{"compound": "Fe2AlO4 spinel", "space_group": "Fd-3m", "method": "DFT-r2SCAN", "avg. screening shift (O 1s) [eV]": 0.90}